Within r²SCAN, Ta in Im-3m, no. 229 (stretched along [100] with all other stress components relaxed to a constant 8 GPa hydrostatic pressure, stress and strain in excess of their hydrostatic values) is found to have a true tensile stress at 1% strain of 1.59 GPa, a true tensile stress at 2.5% strain of 3.99 GPa, a true tensile stress at 5% strain of 7.66 GPa, a true tensile stress at 7.5% strain of 10.4 GPa, a true tensile stress at 10% strain of 12.8 GPa and a true tensile stress at 12.5% strain of 14.5 GPa.
Within r²SCAN, a periodically ordered alloy containing 1 Y_Al per 8 Al lattice sites in AlN in P63mc, no. 186 (WZ structure, P3m1 Al7YN8 cell, charge state q = 0, tension ∥ [0001], other σij = 0) is found to have a true tensile stress at 1% strain of 2.81 GPa, a true tensile stress at 2.5% strain of 7.12 GPa, a true tensile stress at 5% strain of 14.3 GPa, a true tensile stress at 7.5% strain of 21.0 GPa, a true tensile stress at 10% strain of 26.8 GPa and a true tensile stress at 12.5% strain of 30.1 GPa.
An ordered alloy with C on 1 of 8 As sites in GaAs in F-43m (neutral Ga8As7C cell of symmetry F-43m, in tension along [111], other stresses relaxed) was studied in GGA-PBEsol, where its true tensile stress at 13% strain equals 11.7 GPa, its true tensile stress at 13.4% strain equals 11.7 GPa, its true tensile stress at 15% strain equals 11.4 GPa and its true tensile stress at 17.5% strain equals 9.81 GPa.
Within r²SCAN, InP in F-43m, no. 216 (tensile loading in the [211] direction, uniaxial stress state) is found to have a true tensile stress at 15% strain of 11.6 GPa, a true tensile stress at 17.5% strain of 12.5 GPa, a true tensile stress at 20% strain of 12.7 GPa, a true tensile stress at 21.2% strain of 12.6 GPa and a true tensile stress at 22.5% strain of 12.0 GPa.
Within GGA-PBEsol, a periodically ordered alloy containing 1 Ge_Si per 2 Si lattice sites in Si in Fd-3m, no. 227 (neutral SiGe supercell, space group F-43m, uniaxial tension along [111], all other stress components relaxed) is found to have a true tensile stress at 1% strain of 1.63 GPa, a true tensile stress at 2.5% strain of 3.96 GPa, a true tensile stress at 5% strain of 7.57 GPa, a true tensile stress at 7.5% strain of 10.7 GPa, a true tensile stress at 10% strain of 13.2 GPa and a true tensile stress at 12.5% strain of 15.2 GPa.
Within r²SCAN, Si2W in I4/mmm, no. 139 (C11b phase, tensile loading in the [100] direction at a fixed hydrostatic pressure of −2 GPa, remaining stresses relaxed, stress and strain measured from the hydrostatically loaded crystal) (remark: past the first instability in r2SCAN) is found to have a true tensile stress at 15% strain of 39.3 GPa, a true tensile stress at 15.6% strain of 39.4 GPa, a true tensile stress at 16.2% strain of 39.3 GPa, a true tensile stress at 16.9% strain of 38.8 GPa and a true tensile stress at 17.5% strain of 37.5 GPa.
AlRu in Pm-3m, no. 221 (tensile loading in the [110] direction, uniaxial stress state) was studied in RPBE, where its true tensile stress at 1% strain equals 2.63 GPa, its true tensile stress at 2.5% strain equals 6.38 GPa, its true tensile stress at 5% strain equals 12.0 GPa, its true tensile stress at 7.5% strain equals 16.9 GPa, its true tensile stress at 10% strain equals 21.1 GPa and its true tensile stress at 12.5% strain equals 24.7 GPa.
An ordered alloy with In on 1 of 6 Ga sites in GaN in P63mc (wurtzite structure, neutral Ga5InN6 cell of symmetry P31m, in tension along [0001], other stresses relaxed) was studied in GGA-PBEsol, where its true tensile stress at 1% strain equals 3.06 GPa, its true tensile stress at 2.5% strain equals 7.68 GPa, its true tensile stress at 5% strain equals 15.0 GPa, its true tensile stress at 7.5% strain equals 21.7 GPa, its true tensile stress at 10% strain equals 27.0 GPa and its true tensile stress at 12.5% strain equals 30.1 GPa.
Al in Fm-3m, no. 225 (uniaxial strain ⊥ (110), zero transverse strain) was studied in RPBE (remark: past the first instability in r2SCAN), where its true tensile stress at 54% strain equals 10.4 GPa, its true tensile stress at 57% strain equals 10.4 GPa, its true tensile stress at 60% strain equals 10.3 GPa, its true tensile stress at 63% strain equals 10.3 GPa, its true tensile stress at 66% strain equals 10.2 GPa and its true tensile stress at 69% strain equals 10.1 GPa.
Within GGA-PBEsol, NiAl in Pm-3m (in tension along [100], other stresses relaxed) (remark: past the first instability in r2SCAN) is found to have a true tensile stress at 40% strain of 32.1 GPa, a true tensile stress at 42.5% strain of 34.6 GPa, a true tensile stress at 45% strain of 36.8 GPa, a true tensile stress at 47.5% strain of 38.7 GPa, a true tensile stress at 50% strain of 40.2 GPa and a true tensile stress at 52.5% strain of 41.3 GPa.
CoSi2 in Fm-3m, no. 225 (fluorite structure, [100] tension at a constant hydrostatic pressure of 8 GPa, other stress components relaxed, stress and strain relative to the hydrostatic state) was studied in GGA-PBEsol (remark: past the first instability in r2SCAN), where its true tensile stress at 45% strain equals 46.4 GPa, its true tensile stress at 47.5% strain equals 47.4 GPa, its true tensile stress at 50% strain equals 48.1 GPa, its true tensile stress at 52.5% strain equals 48.5 GPa, its true tensile stress at 55% strain equals 49.1 GPa and its true tensile stress at 57.5% strain equals 49.3 GPa.
Within GGA-PBEsol, N4Si3 in P63/m, no. 176 (β-Si3N4-type phase, tensile loading in the [10-11] direction, all other stresses zero) is found to have a true tensile stress at 1% strain of 3.02 GPa, a true tensile stress at 2.5% strain of 7.64 GPa, a true tensile stress at 5% strain of 15.4 GPa, a true tensile stress at 7.5% strain of 23.2 GPa, a true tensile stress at 10% strain of 30.9 GPa and a true tensile stress at 12.5% strain of 38.2 GPa.
Within GGA-PBEsol, TiN in Fm-3m (under a constant hydrostatic tension of 2 GPa, in tension along [100], other stresses relaxed, stress and strain counted from the hydrostatic state) (remark: past the first instability in r2SCAN) is found to have a true tensile stress at 10% strain of 32.3 GPa, a true tensile stress at 12.5% strain of 33.9 GPa, a true tensile stress at 15% strain of 33.9 GPa and a true tensile stress at 17.5% strain of 32.9 GPa.
Nb in Im-3m (in tension along [110], other stresses relaxed) was studied in GGA-PBEsol (remark: past the first instability in r2SCAN), where its true tensile stress at 15% strain equals 16.7 GPa, its true tensile stress at 17.5% strain equals 19.8 GPa, its true tensile stress at 20% strain equals 22.5 GPa, its true tensile stress at 22.5% strain equals 24.7 GPa, its true tensile stress at 25% strain equals 26.5 GPa and its true tensile stress at 27.5% strain equals 27.9 GPa.
Within r²SCAN, TaN in Fm-3m (in tension along [110], other stresses relaxed) (remark: in r2SCAN the structure is unstable, or nearly so, even before it's strained) is found to have a true tensile stress at 7.5% strain of 8.81 GPa.
HfO2 in P21/c (baddeleyite structure, axes a < b < c, β = 100°, in tension along [10-1], other stresses relaxed) was studied in RPBE (remark: past the peak, where the crystal may have given way), where its true tensile stress at 5.9% strain equals 8.58 GPa.
Within GGA-PBEsol, Rh in Fm-3m, no. 225 (relaxed [100] tensile loading at a fixed hydrostatic pressure of −2 GPa, stress and strain measured from equilibrium at that pressure) is found to have a true tensile stress at 1% strain of 3.36 GPa, a true tensile stress at 2.5% strain of 8.23 GPa, a true tensile stress at 5% strain of 15.7 GPa, a true tensile stress at 7.5% strain of 22.2 GPa and a true tensile stress at 10% strain of 27.5 GPa.
Within RPBE, Ge in Fd-3m, no. 227 (tensile loading in the [221] direction, uniaxial stress state) is found to have a true tensile stress at 15% strain of 10.4 GPa, a true tensile stress at 17.5% strain of 10.9 GPa, a true tensile stress at 20% strain of 11.0 GPa, a true tensile stress at 21.2% strain of 10.9 GPa and a true tensile stress at 22.5% strain of 10.2 GPa.
Within r²SCAN, O2Si in P3121, no. 152 (alpha-quartz form, [10-1-1] tensile test, cell otherwise relaxed) (remark: the indices depend on the axes' setting, which may be turned 180° about c from the usual one) is found to have a true tensile stress at 1% strain of 1.30 GPa, a true tensile stress at 2.5% strain of 3.14 GPa, a true tensile stress at 3.8% strain of 4.63 GPa, a true tensile stress at 4.4% strain of 4.88 GPa and a true tensile stress at 4.7% strain of 5.06 GPa.
Within RPBE, MoP in P-6m2, no. 187 (structure type WC, tensile axis ∥ [10-10], other σij = 0) is found to have a true tensile stress at 1% strain of 2.63 GPa, a true tensile stress at 2.5% strain of 6.34 GPa, a true tensile stress at 5% strain of 11.9 GPa, a true tensile stress at 7.5% strain of 16.8 GPa, a true tensile stress at 10% strain of 21.0 GPa and a true tensile stress at 12.5% strain of 24.5 GPa.
W in Im-3m (under a constant hydrostatic tension of 2 GPa, in tension along [111], other stresses relaxed, stress and strain counted from the hydrostatic state) was studied in GGA-PBEsol, where its true tensile stress at 1% strain equals 3.59 GPa, its true tensile stress at 2.5% strain equals 8.39 GPa, its true tensile stress at 5% strain equals 15.4 GPa, its true tensile stress at 7.5% strain equals 21.1 GPa, its true tensile stress at 10% strain equals 25.2 GPa and its true tensile stress at 12.5% strain equals 28.9 GPa.
C in Fd-3m, no. 227 (tensile loading in the [111] direction, uniaxial stress state) was studied in RPBE, where its true tensile stress at 13.8% strain equals 78.6 GPa and its true tensile stress at 15% strain equals 61.2 GPa.
Ru in P63/mmc (under a constant hydrostatic pressure of 8 GPa, in tension along [2-1-10], other stresses relaxed, stress and strain counted from the hydrostatic state) was studied in r²SCAN, where its true tensile stress at 13.8% strain equals 33.2 GPa and its true tensile stress at 15% strain equals 31.3 GPa.
Within r²SCAN, PtAl2 in Fm-3m (fluorite-type structure, in tension along [110], other stresses relaxed) is found to have a true tensile stress at 1% strain of 1.33 GPa, a true tensile stress at 2.5% strain of 3.53 GPa, a true tensile stress at 5% strain of 7.57 GPa, a true tensile stress at 7.5% strain of 11.8 GPa, a true tensile stress at 10% strain of 15.6 GPa and a true tensile stress at 12.5% strain of 19.0 GPa.